Compound, Symmetry, System, Method, Result
Si-I, -, "S-Sb pair (SSi–SbSi), trigonal C_3v center, charge q = 0", RPBE at r2SCAN's lattice, "⟨d(S–Si)⟩ (defect S, 3 neighbors, 64-site cell) 2.329 Å"
β-Si3N4, -, "substitutional S impurity at the N site (SN), C_3h geometry, charge q = +1", RPBE at r2SCAN's lattice, "interatomic distance d_S–Si from the defect S, averaged over 3 adjacent Si atoms 2.097 Å"
4H-SiC, "P63mc, No. 186", "S-Ti pair (SC–TiSi), 4H host, defect with charge 0 and trigonal C3v symmetry", PBEsol at r2SCAN's lattice, "interatomic distance d_S–Si from the defect S, averaged over 3 adjacent Si atoms 2.177 Å"